Simulation summary

crystal	space group	theory	mixing enthalpy with respect to I4/mmm V2Rh2In and I4/mmm Nb2Rh2In [meV/atom]
tetragonal NbVRh2In	I4mm, No. 107	PET-MAD-S 1.6 (machine-learned potential)	20.60